trigonal SrCaZn2Sn2 (11-20) in No. 156, t_film = 9.3 Å | vdW-DF2 (remark: doubtful) | work function: 3.08 eV
trigonal WTiSi2C4 (11-20) in No. 156, t_film = 4.7 Å | r2SCAN | work function: 4.34 eV